DFT results

[r2SCAN+rVV10] hydroxylated m-ZrO2(-111) slab with 4.5 bridge-bonded OH per nm² of surface, C atom (in C2H6NZr; bonded to 3 H and N; one of 2 alike) of the adsorbed product of the step O-H* + (O)2Zr(NMe2)2* → (O)3Zr(NMe2)* + HNMe2 (earlier: Zr(NMe2)4 binds at O-H and loses NMe2 as HNMe2, then the grafted group loses NMe2 as HNMe2 to another O-H), surface coverage 0.75 nm⁻² (remark: the product may have lower forms): smallest bonded C–H distance = 1.09 Å, largest bond length d(C–H) = 1.10 Å, bond distance R(C–N) = 1.44 Å, perpendicular height above the outermost heavy atom of the adsorbate-free substrate = 4.0 Å
[r2SCAN+rVV10] orthorhombic antipolar Hf0.5Zr0.5O2 (space group No. 61, Pbca) containing titanium on 12.5% of its cation sites, Hf14Zr14Ti4O64 SQS supercell, one configuration, matched to the polar phase's (111) plane at 0% biaxial strain, own lowest-energy orientation: effective coordination number of Ti = 6.5, mean bond length at Ti sites = 2.044 Å, effective coordination number of Hf = 6.9, mean bond length at Hf sites = 2.133 Å, effective coordination number of Zr = 6.8, mean bond length at Zr sites = 2.145 Å
[r2SCAN] amorphous 2:1:2 indium-gallium-zinc oxide, Zn atom (bonded to 4 O; 3.59 Å from the defect) at an O vacancy with one H 2.9 Å away (charge -1; as H on metal; the missing O was bonded to 2 Ga and 1 Zn; the metals nearest to the vacant site are In at 2.1 Å, In at 2.1 Å, Zn at 2.2 Å, Zn at 3.3 Å and Ga at 3.4 Å) (remark: not checked against measurements; a learned potential made the glass; it may ionize in a larger cell; metals trap two of the electrons, and in HSE06 such forms are almost never as stable as charge +1; includes a lasting rearrangement of the glass; without the cell's charged background, about 0.2 eV higher per unit of positive charge; with the core hole its sign may differ): Zn 1s binding energy shift in the initial-state approximation, relative to the Zn mean in the pristine film = 0.73 eV, initial-state Zn 1s core-level binding energy shift relative to the same atom in the defect-free structure = 0.53 eV
[rev-vdW-DF2] amorphous InGaZnO4 with 6.9 OH/nm², band of the bend of OH bonded to Ga and In (the higher in wavenumber of 2 such; one mode per cell) at the reacting site after the step O-H* + HfCl4 → O-HfCl3* + HCl, in-plane cell area of 1.2 nm² (remark: not checked against measurements; one small patch, and a learned potential made the glass; the product may have lower forms): absolute IR intensity A per cell (E-field perpendicular to the surface) = 4.7 km/mol
[RPBE//r2SCAN+rVV10] clean (11-20)-oriented GaN surface, reaction Mg(C5H5)2(g) → MgC5H5* + C5H5* (dissociative adsorption; MgC5H5 goes to the Ga atom and C5H5 to the N atom) at two bonded surface atoms (bare Ga and bare N), A = 1.14 nm² per surface cell (remark: r2SCAN+rVV10 missed its lab check on barriers; a higher saddle may lie on the way; a lower path may exist; crowded by its periodic images; one fragment hasn't reached its own site; the saddle covers only a later part of the step; the saddle covers only part of the step): E_act, greatest rise from an energy minimum to a first-order saddle point = 1.23 eV, back-reaction barrier (largest minimum-to-saddle climb) = 0.81 eV
[PBEsol on r2SCAN geometries] substitutional titanium on an tantalum site in a-Ta39Al14N47, arithmetic mean over sites (remark: not checked against measurements; a learned potential made the glass; sites were chosen for an easy hop of the host's atom): defect-pair binding energy with a neighbouring V_Ta (positive: attractive, negative: repulsive) = -0.21 eV, Em into a neighbouring V_Ta = 1.03 eV, activation energy offset from tantalum self-diffusion by vacancy hopping (migration energy difference minus vacancy binding energy) = -0.28 eV
[ωB97M-V/C-PCM//B3LYP-D4] the aqueous cleavage of the Si-C bond of Si(OH)F2-CH2SiH3 (a cluster model of SiC or SiCO) by water (helped by NH3), 3 further explicit waters, etchant at 1 mol/L, associative path (remark: this method missed its lab check; the change with temperature is unreliable): per-bond log10 TST rate (rate in s⁻¹) for 1 M etchant at T = 80 °C = -8.4
[r2SCAN] wurtzite AlN doped with 8.33% Y on the cation sites, (0001) film, 0% biaxial strain, Al44Y4N48 SQS cell, homogeneous polarization switching via the h-BN-like structure: ferroelectric polarization Ps along c, half of the total reversal 2P_s = 126.7 μC/cm²